DFT results

With PET-OMat-S (machine-learned potential), we obtain for a neutral Ga vacancy defect (Vac_Ga) (site 1 of 5) in AuGa7La2 (P-4m2) (30-atom cell, from the pure elements) a formation enthalpy of 0.66 eV.